DFT results

At the r2SCAN molecular dynamics level, a PKA on the N sublattice of Si2N2O (sinoite structure, axes c < b < a, bonded to 3 Si, 200-atom cell at 0 K, kicked about 3° off [-100], 76° from pointing at a bonded neighbour, on a line that passes 0.2 Å from the N atom 3.9 Å ahead, one trajectory after a recoil of 18.8 eV) shows a PKA kinetic energy at t = 2.8 fs of 17.37 eV, a PKA kinetic energy at t = 3.5 fs of 16.74 eV, a PKA kinetic energy at t = 5.65 fs of 14.46 eV, a PKA kinetic energy at t = 7.92 fs of 11.61 eV, a PKA kinetic energy at t = 12.22 fs of 6.41 eV and a PKA kinetic energy at t = 17.85 fs of 3.49 eV. At the r2SCAN molecular dynamics level, a PKA on the In sublattice of InGaAs2 (CuAu-ordered zinc blende structure, bonded to 4 As, 144-atom cell at 0 K, kicked about 3° off [001], 50° from pointing at a bonded neighbour, on a line that passes 2.0 Å from the As atom 1.7 Å ahead, one trajectory after a recoil of 18.8 eV) shows a PKA kinetic energy at t = 838.92 fs of 0.18 eV and a PKA kinetic energy at t = 1251.42 fs of 0.07 eV. According to r2SCAN molecular dynamics, a PKA on the W sublattice of WS2 (2H polytype, bonded to 6 S, 150-atom cell at 0 K, at r2SCAN+rVV10's lattice, kicked about 3° off [-1010], 38° from pointing at a bonded neighbour, on a line that passes 1.5 Å from the S atom 1.9 Å ahead, one trajectory after a recoil of 32.6 eV) (remark: may be off, as a trajectory didn't conserve energy well) has a PKA kinetic energy at t = 1060.04 fs of 0.14 eV. According to r2SCAN molecular dynamics, a PKA on the O sublattice of InGaZnO4 (layered, Ga/Zn-ordered structure, axes b < a < c, bonded to 1 Ga and 3 In, 182-atom cell at 0 K, kicked about 3° off [100], 62° from pointing at a bonded neighbour, on a line that passes 0.9 Å from the In atom 3.9 Å ahead, one trajectory after a recoil of 14.3 eV) (remark: may be off, as a trajectory didn't conserve energy well) has a PKA kinetic energy at t = 28.67 fs of 3.16 eV, a PKA kinetic energy at t = 41.55 fs of 1.59 eV, a PKA kinetic energy at t = 63 fs of 0.64 eV, a PKA kinetic energy at t = 95.78 fs of 0.12 eV, a PKA kinetic energy at t = 140.78 fs of 0.08 eV and a PKA kinetic energy at t = 208.27 fs of 0.01 eV. According to r2SCAN molecular dynamics, a PKA on the B sublattice of BN (space group F-43m, #216) (bonded to 4 N, 184-atom cell at 0 K, kicked about 3° off [-1-1-1], 68° from pointing at a bonded neighbour, on a line that passes 0.2 Å from the N atom 4.7 Å ahead, one trajectory after a recoil of 61.6 eV) has a PKA kinetic energy at t = 22.57 fs of 1.54 eV, a PKA kinetic energy at t = 34.05 fs of 0.22 eV, a PKA kinetic energy at t = 50.86 fs of 3.85 eV, a PKA kinetic energy at t = 75.93 fs of 9.87 eV, a PKA kinetic energy at t = 114.8 fs of 0.25 eV and a PKA kinetic energy at t = 172.29 fs of 0.49 eV. According to r2SCAN molecular dynamics, a PKA on the Te sublattice of Sb2Te3 (tetradymite structure, bonded to 3 Sb, 140-atom cell at 0 K, at r2SCAN+rVV10's lattice, kicked along [-1 0.34 0.66 -0.45], 100° from pointing at a bonded neighbour, on a line that passes 1.7 Å from the Te atom 3.5 Å ahead, one trajectory after a recoil of 17.2 eV) has a PKA kinetic energy at t = 7.4 fs of 16.93 eV, a PKA kinetic energy at t = 11.86 fs of 16.59 eV, a PKA kinetic energy at t = 16.37 fs of 16.17 eV, a PKA kinetic energy at t = 23.24 fs of 15.42 eV, a PKA kinetic energy at t = 35.16 fs of 13.42 eV and a PKA kinetic energy at t = 51.6 fs of 7.87 eV.